{"formula": "an isolated pair of neutral Se and La atoms", "case": "lowest electronic state found, relative to the separate atoms", "xc": "scalar-relativistic LDA", "remark": "not checked against measurements", "interaction energy (0.3 Å apart) [eV]": 11074.5, "interaction energy (0.35 Å apart) [eV]": 7518.5, "interaction energy (0.4 Å apart) [eV]": 5151.1, "interaction energy (0.45 Å apart) [eV]": 3633.0, "interaction energy (0.5 Å apart) [eV]": 2655.2, "interaction energy (0.6 Å apart) [eV]": 1520.2}
{"formula": "substitutional Sb at a site 2.1 Å below the Ru(0001) surface", "xc": "RPBE on rescaled rev-vdW-DF2 geometries", "remark": "the same calculation in rev-vdW-DF2 missed its lab check on pure metals", "substitution energy (Sb taken from gaseous SbH3 minus 3/2 H2, Ru returned to solid Ru) [eV]": -0.08, "segregation energy (from the like site 4.2 Å deep, negative if this site is favored) [eV]": -0.04}
{"formula": "S solutes at the symmetric Σ11 (113)[1-10] tilt boundary in fcc Ir", "case": "substitutional (Ir replaced), solute loading 2.72 atoms per nm²", "xc": "r2SCAN + Landauer transport", "remark": "this method missed its lab check on pure metals' clean boundaries; may not be converged", "specific resistance added to the clean boundary's [fΩ m²]": 0.15, "specific resistance [fΩ m²]": 0.434, "mean electron reflection probability [%]": 46.9, "Landauer conductance per area [×10¹⁵ S/m²]": 1.081}
{"formula": "a-Si3N4 with 4.3 NH2/nm² and 4.3 NH/nm²", "case": "reaction N-[C3H7Cl2Si]* + HfCp(NMe2)3 → N-Hf(C5H5)(NMe2)2* + [C3H7Cl2Si]NMe2 (HfCp(NMe2)3 = (cyclopentadienyl)tris(dimethylamido)hafnium) at a full inhibitor layer of trichloro(propyl)silane (bound by Si(nPr)Cl3 + H* → SiC3H7Cl2* + HCl; 2.6 per nm²), less one molecule per cell,, 1.16 nm² periodic slab, gas held at 10 Pa", "xc": "transition-state theory on r2SCAN+rVV10", "remark": "not checked against measurements; from a constrained structure, not a true saddle; its edge-sharing tetrahedra may be unusually reactive; one patch of a glass that a learned potential made; the slab has a lower form; with estimated vibrations", "log10 of the prefactor of the reaction from the adsorbed state in s⁻¹ (250 °C)": 8.4, "log10 of the rate constant of the reaction from the adsorbed state in s⁻¹ (250 °C)": -28.4}